DFT results

* Rh5Fe (space group P4/mmm): PBEsol B0 262 GPa
* LiNiO6I (space group P312): LDA+U B0 90 GPa
* Fe2Ru9Zn (space group P4/mmm): PET-OMat-S (machine-learned potential) B0 231 GPa
* Co4Au5 (space group I4/mmm): SevenNet-0 (machine-learned potential) B0 112 GPa
* NiAgSn6 (space group P3): PBEsol B0 64 GPa
* ordered CaTe0.8Se0.2 (space group C2/m): SevenNet-l3i5 (machine-learned potential) B0 36 GPa
* HfNi2Zn (space group P4/mmm): HSE06 B0 146 GPa
* Ag4Pt (space group R-3m): r2SCAN B0 131 GPa